DFT results

tetragonal Ni12P5(132) slab, non-spin-polarized by DFT-r2SCAN → E_vac − E_F 4.9 eV